oxygen diffusion via Si⁰–Si²⁺–O at the +5.8% strained Si(001)/SiO2 interface (model B, entry 30, d(Si–Si) = 2.37 Å, ∠Si–O–Si = 143°) / PET-MAD (a learned potential) / E_final − E_initial for the jump 5.33 eV / E_m 5.55 eV
B migrating along the Si⁰–Si³⁺–O path at the Si(110)/SiO2 interface under +1.0% strain (charge state +1, model A, entry 1: Si–Si = 2.33 Å, Si–O–Si = 125°) / HSE06 / E_final − E_initial for the jump -0.978 eV / E_m 0.931 eV
C hopping along C(for Si³⁺)-C(for O)-C(for Si⁴⁺) at a Si(111)/SiO2 interface, model A (across 40: Si-O-Si 159°) at -2.0% strain / PET-MAD (a learned potential) / E_final − E_initial for the jump 1.06 eV / E_m 2.18 eV
Ge hopping along Si⁰-Si³⁺-O at a Si(001)/SiO2 interface, model A (entry 2: Si-Si 2.33 Å, Si-O-Si 124°) at +6.0% strain / HSE06 / E_final − E_initial for the jump 2.00 eV / E_m 2.27 eV
Si diffusion via the O–Si⁴⁺–O path around site 33 in a-SiO2 model C (∠Si–O–Si = 126°, 155°) / r2SCAN (CP2K, on a learned potential's structure) / E_final − E_initial for the jump -0.365 eV / E_m 2.64 eV
P diffusion via the O–Si⁴⁺–O path around site 36 (∠Si–O–Si = 159° and 132°) in Si(111)/SiO2 interface model A at a strain of +3.0% / PET-MAD (a learned potential) / E_final − E_initial for the jump 0.786 eV / E_m 1.71 eV